Calculated properties

Crystal  Symmetry  Case  Functional  Magnetic moment per atom [μ_B/atom]
Fe6Si  R-3m  at 2.5 GPa  r2SCAN meta-GGA  1.98